Calculated properties

1. aqueous-phase hydrolytic cleavage of the Si–H bond of Si(OH)3-H with H3O⁺ as the acid, 3 extra explicit H2O, [etchant] = 1 M, associative pathway: ωB97M-V/C-PCM//B3LYP-D4 (remark: this method missed its lab check; the change with temperature is unreliable; probably too high, as the hydronium must stay beside the bond) base-10 logarithm of the per-bond Eyring rate in s⁻¹ at 80 °C and an etchant concentration of 1 mol L⁻¹ -7.0, base-10 logarithm of the per-bond Eyring rate in s⁻¹ at 160 °C and an etchant concentration of 1 mol L⁻¹ -5.1